First-principles data

r2SCAN meta-GGA gives Zr5Sn3Ge in P63/mcm an unscreened Drude plasma energy of 2.85 eV, a lowest principal unscreened plasma frequency of 2.24 eV, a lowest plasmon energy of 16.56 eV, a fraction of incident sunlight absorbed by an opaque specimen of 49 %, a fraction of daylight transmitted by a 10-nm-thick film of 25 % and a hyperbolic window width of 0.00 eV.

r2SCAN meta-GGA predicts that NbIrAuZn in P4mm has an unscreened Drude plasma energy of 5.50 eV, a lowest principal unscreened plasma frequency of 4.67 eV, a lowest plasmon energy of 12.69 eV, a fraction of incident sunlight absorbed by an opaque specimen of 39 %, a fraction of daylight transmitted by a 10-nm-thick film of 18 % and a hyperbolic window width of 0.00 eV.